1. BiGaO₃(001) with a BaI₂(100) overlayer: r²SCAN+rVV10 with HSE06 band edges VBO (BaI₂ − BiGaO₃) 0.753 eV, CBO (BaI₂ − BiGaO₃) 1.71 eV
2. I4/mmm TaNi2(001) on P6222 NbSi2(10-10): r²SCAN+rVV10 work of separation 4.57 J m-2, closest atomic contact across the interface 2.15 Å, contact potential 0.731 eV